Computed values

[HSE] HZO in No. 7, Sr_Hf defect, polar orthorhombic phase, Hf and Zr in alternate (001) planes, charge -1, spin 1/2, about C1 symmetry, nucleus: Sr with 8 O at 2.32 to 3.06 Å, part of the defect, 2.34 Å from the atom with the most spin (remark: this charge is never the stable one; the isotropic part lacks core polarization): smallest-magnitude principal value of the ⁸⁷Sr hyperfine tensor = -12.1 MHz, intermediate-magnitude principal value of the ⁸⁷Sr hyperfine tensor = -12.1 MHz, ⁸⁷Sr hyperfine principal component Azz (largest in magnitude) = -32.6 MHz
[r2SCAN+rVV10] CaF2(111), ligand transfer F* + Sn(acac)2 → acac* + SnF(acac), which hands acac to a top Ca atom (originally bonded to 7 F), 1.52 nm² cell (remark: this method missed its lab check on barriers; a higher saddle may lie on the way; a lower path may exist): intrinsic barrier from the adsorbed state = 0.79 eV, transition state energy with respect to the separated reactants = -0.35 eV, ETS − E_products(ads) = 0.84 eV, overall energy barrier, desorption included (largest energy rise from any state to any later state) = 1.46 eV
[optB86b-vdW on r2SCAN geometries] hexagonal titanium diboride in No. 191, Ga_B defect, rich limits set by the pure elements or spontaneous vacancies, ignoring other compounds (remark: not checked against measurements; may not be converged with the cell's size): heat of solution of bulk gallium at the Ti-rich limit = 2.50 eV, heat of solution of bulk gallium at the B-rich limit = 4.14 eV
[HSE06 ΔSCF on r2SCAN+rVV10 geometries] AlN(0001) surface with three F atoms per four surface Al atoms, Ti atom (bonded to 4 Cl, and to 2 F of the surface) of intact adsorbed TiCl4, coverage 1.00 per nm² (remark: not checked against measurements; the slab has an unscreened polarization field; a bond of the surface opens; less sure, as electrons probably drifted into a level that the hole pulls down; less sure for a transition metal in a compound): Ti 2p3/2 binding energy shift relative to Ti bonded to 4 Cl in gas-phase TiCl4 = 0.13 eV
[rev-vdW-DF2] Ir(CH2CHCH2)(CO)3(ads) → Ir(CO)3(ads) + CH2CHCH2(ads) on Ir(100) (remark: this method puts whole depositions too far uphill): ΔE_rxn (species adsorbed separately) = -0.50 eV
[r2SCAN molecular dynamics] initially bare MgO(100), with O replaced by 2 F at 11.4 per nm², recoil ejection of Mg from the surface, kick along the outward normal to the Mg atom, which has 5 Mg-F bonds to the surface and lies 0.45 Å below the highest atom, 1.41 nm² cell at 0 K, one trajectory after a recoil of 15.9 eV: local magnetic moment in the atomic spheres of the Mg at 4.84 fs = 0.00 μB, local magnetic moment in the atomic spheres of the Mg at 9.85 fs = 0.00 μB, local magnetic moment in the atomic spheres of the Mg at 14.33 fs = 0.00 μB, local magnetic moment in the atomic spheres of the Mg at 20.39 fs = 0.00 μB, local magnetic moment in the atomic spheres of the Mg at 27.55 fs = 0.13 μB, local magnetic moment in the atomic spheres of the Mg at 34.56 fs = 0.19 μB
[r2SCAN on HSE06 geometries] rutile titanium dioxide, Hg_Ti defect, charge -1, spin 1/2, about Ci symmetry, nucleus: O with 2 Ti at 1.83 to 1.86 Å and 1 Hg at 2.31 Å, 2.31 Å from the atom with the most spin, mean of 2 alike (remark: this charge is never the stable one): oxygen-17 quadrupole coupling constant (QCC) = -1.98 MHz, spin density integrated over the atom's Voronoi cell = 0.032 electrons
[HSE] V_O+F near the interface of Al2O3 and As-terminated In0.5Ga0.5As(001), 1.8 Å into the amorphous Al2O3 from interface 1, the upper As-terminated (001) face of In0.5Ga0.5As against Al2O3 (remark: one site in one model; shallow levels aren't counted): q(EF = E_VBM), In0.5Ga0.5As = 1 e, stable defect charge state at EF = EC of In0.5Ga0.5As = -1 e
[r2SCAN on rescaled PBEsol geometries] cubic platinum in No. 225, unsupported (111) film with a thickness of 0.68 nm, made, 3 atomic layers, with 7.5 F atoms/nm² adsorbed in an ordered layer on the top face, 300 K, current along [10-1] (remark: not checked against measurements): ballistic conductance per unit width for a Fermi level shift of -0.2 eV = 13.0 G₀/nm, ballistic conductance per unit width for a Fermi level shift of -0.1 eV = 13.0 G₀/nm, ballistic conductance per unit width for a Fermi level shift of +0.1 eV = 12.2 G₀/nm, ballistic conductance per unit width for a Fermi level shift of +0.2 eV = 11.3 G₀/nm
[r2SCAN+rVV10] Mg3CdTe4 in P-43m, Re on Mg's site, an ordered alloy (remark: this charge state isn't settled): dNN(Re–Te) at q = 0 = 2.69 angstrom, magnitude of the Re displacement from its lattice site for defect charge 0 = 0.00 angstrom, dNN(Re–Te) at q = -1 = 2.72 angstrom, magnitude of the Re displacement from its lattice site for defect charge -1 = 0.00 angstrom
[HSE] C_O with added F near the a-SiO2/a-InGaZnO4 interface, 1.7 Å into the amorphous InGaZnO4 from interface 1 (remark: one site in one model; one charge is only metastable; the glass itself may hold the carrier; the passivant doesn't stay bonded at the defect; includes a wider rearrangement of the stack; an unsure charge correction; this method missed its lab check): defect level (+5/+3) above EV of a-InGaZnO4 = 2.77 eV, defect level (+3/-1) above EV of a-InGaZnO4 = 2.97 eV
[rev-vdW-DF2] surface reaction HfCl4* + SiH3* → HfCl3* + SiH3Cl* on the Si-terminated HfSi(210) surface (axes b < c < a) (remark: this method puts whole depositions too far uphill): ΔE_rxn (species adsorbed separately) = 0.50 eV
[r2SCAN+rVV10] TiO2 (anatase, 16 f.u.) with Ti partially replaced by 1 Gd and 1 Ta, lowest arrangement found, stress-free (remark: this method missed its lab check; the rutile cell can't hold a distortion that may lower it; these methods wrongly put other TiO2 phases below rutile): relative energy (rutile = 0) = 10.8 meV per formula unit
[HSE06-D3(BJ)//r2SCAN+rVV10] amorphous HfF4, ligand transfer F* + BBr3 → Br* + BFBr2, which hands Br to a top Hf atom (originally bonded to 6 F), 1.39 nm² cell (remark: r2SCAN+rVV10 missed its lab check on barriers; a more strongly bound state lies off this path; one site of one small amorphous model): overall energy barrier, desorption included (largest energy rise from any state to any later state) = 0.22 eV
[RPBE] diffusion of the pair of substitutional Cu and a vacancy on Al sites in bulk CsCl-type RhAl (remark: not checked against measurements): migration energy barrier = 2.24 eV
[LAK on r2SCAN geometries] InGaZnO4 (R3m) with Sc on 6.25% of the Zn sites (7.7×10²⁰ cm⁻³), crystal with Ga and Zn in separate layers, periodic array of neutral dopants, at the undoped r2SCAN lattice, no spin-orbit coupling (remark: not checked against measurements): penetration of the Fermi level into the conduction band of the impurity-free host with as many electrons in a uniform positive background = 0.973 eV
[GGA-PBEsol] (101)-oriented alpha-cristobalite SiO2 with 4.9 Q3 Si-OH surface sites per nm², band of the O-H stretch of weakly hydrogen-bonded OH bonded to Si (one mode per cell) at the reacting site after the step O-SiMe3* + AlMe2(OiPr) → O-AlMe(OiPr)* + SiMe4 (earlier: SiMe3(NMe2) binds at O-H and loses NMe2 as HNMe2), 1.6 nm² cell (remark: not checked against measurements; the product may have lower forms; rough, from few k-points): IIR per cell (in-plane, x + y) = 680 km/mol
[PBEsol on HSE06 geometries] wurtzite GaN in P63mc, Ca on Ga's site next to P on N's site, charge 0, spin 1/2, about C3v symmetry, nucleus: P with 3 Ga at 2.23 Å and 1 Ca at 2.61 Å, part of the defect and with the most spin (remark: the isotropic part lacks core polarization; in a test radical the isotropic part was over 25% off the all-electron value): isotropic ³¹P hyperfine coupling constant = 99.6 MHz, ³¹P dipolar HFC A_dip (A∥ = A_iso + 2A_dip) = 194 MHz
[harmonic transition-state theory on optB88-vdW//rev-vdW-DF2] surface reaction HCOOH(ads) → CHOH(ads) + O(ads) on Cp-covered Rh(111) (1.9 Cp nm⁻²), 1.57 nm² cell (remark: the same calculation in rev-vdW-DF2 missed its lab check on clean surfaces' barriers): log10(k_rev/s⁻¹) at 300 °C, per site at unit coverages = 6.3
[LAK ΔSCF on r2SCAN geometries] amorphous In-Ga-Zn oxide (In:Ga:Zn = 1:3:2), In atom (neighbours O at 2.07, 2.22, 2.24, 2.25, 2.26 and 2.32 Å; nearest metal Ga at 3.10 Å), defect-free, quenched sample 8 (remark: not checked against measurements; a learned potential made the glass): EB(In 3d) − ⟨EB(In 3d, defect-free film)⟩ = 0.21 eV
[HSE] interstitial H in a non-crystalline In-Mg-Zn mixed oxide (In:Mg:Zn = 3:1:2 by moles of metal) (remark: a learned potential made the glass; not checked against measurements; in r2SCAN it would probably ionise first at some sites): σ of the lowest single-hop Em over sites (H transfer from metal to metal, charge -1) = 0.35 eV
[r2SCAN+rVV10] hydroxylated wurtzite ZnO(0001), with 5.6 bridging OH per nm², C atom (in C5H13InNO; bonded to 2 H, C and In) of the adsorbed product of the step O-InMe(dmp)* + H2O → O-In(OH)(dmp)* + CH4 (earlier: InMe2(dmp) binds at O-H and loses Me as CH4; dmp = 3-dimethylaminopropyl), coverage 0.92 per nm² (remark: the slab has an unscreened polarization field; the product may have lower forms): d_C-H = 1.09 angstrom, interatomic distance between bonded C atoms = 1.52 angstrom, d_C-In = 2.17 angstrom, Δz above the uppermost heavy atom of the adsorbate-free surface = 3.6 angstrom
[harmonic transition-state theory on optB88-vdW//rev-vdW-DF2] the reaction Ru(cymene)(tmm)* → Ru(cymene)* + tmm* on Ru(0001) precovered with 5.0 O per nm², 1.59 nm² cell, cymene: p-cymene, tmm: trimethylenemethane (remark: the same calculation in rev-vdW-DF2 missed its lab check on clean surfaces' barriers; the path may rise further; only an estimate, as no saddle converged; may be too fast, as any rise to the separated fragments isn't counted): log10 k_fwd (s⁻¹) at 200 °C = -0.1, log10 k_fwd (s⁻¹) at 300 °C = 2.2, log10 k_fwd (s⁻¹) at 400 °C = 3.9
[r2SCAN ΔSCF on HSE06 geometries] SiO2/Si0.75Ge0.25(001) system with the in-plane lattice parameter fixed to that of Si, Si atom (bonded to 3 Si at 2.35 to 2.43 Å; 2.0 Å from the defect's centre; 6.6 Å into the Si0.75Ge0.25 from the interface) at a Ge vacancy (charge -1; spin moment 1 μB; 7.7 Å into the Si0.75Ge0.25 from the interface) in a stack (remark: atoms' shifts narrowly missed their lab check; one small model of the interface; the alloy is an ordered stand-in; the mean of any spin-split line; the frozen core made Si's shifts 12% too large in test molecules): ΔEB(Si 2p) relative to the same atom in the defect-free system = -0.63 eV
[GGA-PBEsol] Al site occupied by Hf in a stack of amorphous Al2O3 between two Mo(110) contacts with an extra 6.2 O per nm², 2.3 Å from the electrode's outer plane at interface 1, at a site bonded to 5 O, 8.9×10¹³ per cm² (remark: one site in one model): number of electrons the electrode gains from the defect, from Bader analysis = 0.43, Bader partial charge of Hf = 2.43 e
[ωB97M-V/SMD//B3LYP-D4] Si-H bond scission in Si(SiH3)(OH)2-H by F⁻ and NH4⁺ in aqueous solution (model of silicon), 3 further explicit waters, etchant at 1 mol/L, its parts already together, associative path (remark: this method missed its lab check): activation free energy at 25 °C (largest rise from the reactants or any earlier minimum) = 64.1 kJ mol⁻¹, lg(k/s⁻¹) per bond from Eyring theory at 25 °C and c(preassociated etchant) = 1 mol/L = 1.6
[r2SCAN with a full core hole] amorphous In-Ga oxide (In:Ga = 2:1), O atom (of a hydroxyl; neighbours Ga at 1.95 Å (which has 5 O), Ga at 2.03 Å (6 O), In at 2.32 Å (5 O); H at 0.994 Å; 0.99 Å from the defect) at interstitial H (charge +1; as a hydroxyl; nearest metals Ga at 2.5 Å, Ga at 2.6 Å, Ga at 2.6 Å, In at 2.8 Å and In at 2.9 Å), 1 eV broadening, energy scale calibrated to ZnO's measured peak (remark: such values missed their lab check; a learned potential made the glass): rising-edge energy at 0.25 Mb in the O K-edge absorption spectrum = 534.40 eV, center of gravity of the O K-edge absorption from 528 to 548 eV = 539.89 eV, E_peak (O K-edge XAS, peak 1 of 3) = 536.3 eV, energy position of oxygen K-edge XANES peak 2 of 3 = 540.1 eV, position of the 3rd of 3 oxygen K-edge X-ray absorption peaks = 541.7 eV
[HSE06 on r2SCAN+rVV10 geometries] antipolar orthorhombic (Pbca) HfO2 doped with 6.25 cat.% Ba, charge-compensated by oxygen vacancies on 3.12% of the O sites, clamped to the polar phase's (111) plane at 0% biaxial strain, in its own lowest orientation, one quasi-random Hf30Ba2O62 cell (remark: not checked against measurements): computed energy band gap (counting any defect levels) = 5.74 eV
[HISS + one-dimensional multiphonon theory with HSE06 coupling] alpha-alumina, Cu_i defect, net spin 1 μB at charge 0 and 0 μB at charge -1, in a metastable form at charge -1 (remark: one charge is never the lowest (negative U); one vibration describes it poorly; near or past the s-wave limit, so it only shows fast capture; such values missed their lab check badly, and real capture can be far faster): direct non-radiative multiphonon capture cross-section for electrons at room temperature, defect initially in charge state 0 = 1.9e-13 cm²
[r²SCAN] diamond (carbon), Co_C defect, net spin 2 μB at charge -1 and 3 μB at charge -2 (remark: the carrier changes its orbital on the way; such barriers missed their lab check, and real ones can be far lower): height of the crossing point above the initial-state minimum in the configuration coordinate diagram, electron capture at q = -1 = 0.00 eV, activation barrier for capture of an electron at charge -1, Marcus model = 0.00 eV
[TASK on r2SCAN geometries] GaAlAs2 (P-4m2) with Se on 3.12% of the As sites (6.8×10²⁰ cm⁻³), ordered alloy, periodic array of neutral dopants, at the undoped r2SCAN lattice, no spin-orbit coupling (remark: not checked against measurements): electron–dopant coupling strength (RMS matrix element × cell volume, Δk = 1.11 Å⁻¹, 0.00 eV from the CB edge) = 63 eV Å³
[r2SCAN-D4/SMD//B3LYP-D4] wet-etch step in which aqueous H2O2 breaks the Nb-O bond of the Nb2O5 cluster model NbO(OH)2-ONbO(OH)2 while keeping its own O-O bond, 3 further explicit waters, etchant at 1 mol/L, a path on which the metal first binds the new group (remark: this method missed its lab check; another path, with a much lower barrier, may be taken instead; rough, as its top isn't a saddle; the metal has fewer neighbors than in many solids, so may react far more easily than its film; the metal may hold too few waters; ωB97M-V's barriers on metals are below measured ones; forms with a further bridge, which can be much lower, were left out): activation free energy at 25 °C (largest rise from the reactants or any earlier minimum) = 34.2 kJ mol⁻¹, log10 of the per-bond transition state theory rate in s⁻¹ at 25 °C in 1 M etchant = 6.8